Computed values

LuOI (Cmcm) | r²SCAN+D4 | density ρ 6.49 g/cc | energy relative to competing phases 56 meV per atom
BiMnK (P4/nmm) | r²SCAN+rVV10 | density ρ 5.48 g/cc | energy relative to competing phases -77 meV per atom | cohesive energy of the solid 2.71 eV atom⁻¹